{"compound": "fluorinated (001) surface of monoclinic HfO2 with a bridging F coverage of 7.6 nm⁻²", "system": "surface Hf atom (bonded to 5 O and 2 F, and to F of the adsorbate; 1.5 Å below the adsorbate-free surface's top heavy atom) beside intact adsorbed MoF6, θ = 0.95 nm⁻²", "method": "HSE06 ΔSCF on r2SCAN+rVV10 geometries", "remark": "its lab check passed, but had no case like this; one of several forms of this termination; the surface is metastable, as it has a lower form; partly dissociated, with a bond stretched by over 18%; at best metastable, as a reacted form is lower; less sure for a transition metal in a compound", "Hf 4f7/2 relative binding energy (substrate line set to zero) [eV]": 0.74}